Crystal; Case; Functional; Spin population summed over all C atoms [electrons]; Spin population summed over all Si atoms [electrons]
4H-silicon carbide; Va_C center, 4H polytype, charge +1, spin 1/2, on the quasi-cubic site of C, about Cs symmetry; r2SCAN on HSE06 geometries; 0.27; 0.73